Computed values

a-SiO₂ slab with 4.1 surface OH per nm², reaction O-[C3H9Si]* + MoO2Cl2 → O-MoOCl2(O[C3H9Si])* at a full inhibitor layer of (diethylamino)trimethylsilane (bound by SiMe3(NEt2) + H* → SiC3H9* + C4H11N; 2.8 per nm²), surface cell area 1.45 nm², p = 10 Pa | transition-state theory on optB88-vdW//r2SCAN+rVV10 (remark: not checked against measurements; one patch of a glass that a learned potential made; the slab has a lower form; with estimated vibrations) | log10 of the rate constant from the adsorbed state in s⁻¹ at 400 °C: 0.4
β-Si₃N₄(0001) slab carrying 6.0 OH and 6.0 NH surface groups per nm², reaction O-[C3H9Si]* + HfCl4 → O-HfCl3* + [C3H9Si]Cl at a full inhibitor layer of (dimethylamino)trimethylsilane (bound by SiMe3(NMe2) + H* → SiC3H9* + C2H7N; 2.0 per nm²), less one molecule per cell,, surface cell area 1.50 nm², p = 10 Pa | transition-state theory on ωB97M-V//r2SCAN+rVV10 (remark: not checked against measurements; the slab has a lower form; with estimated vibrations) | log10 of the rate constant from the adsorbed state in s⁻¹ at 250 °C: -18.2
a-Al₂O₃ slab with 7.2 surface OH per nm², reaction O-[C3H9Si]* + MoOF4 → O-MoOF3* + [C3H9Si]F at a full inhibitor layer of (dimethylamino)trimethylsilane (bound by SiMe3(NMe2) + H* → SiC3H9* + C2H7N; 2.7 per nm²), surface cell area 1.11 nm², p = 10 Pa | transition-state theory on rev-vdW-DF2//r2SCAN+rVV10 (remark: not checked against measurements; an unconfirmed saddle; one patch of a glass that a learned potential made; the slab has a lower form; with estimated vibrations) | log10 of the rate constant from the adsorbed state in s⁻¹ at 400 °C: 4.7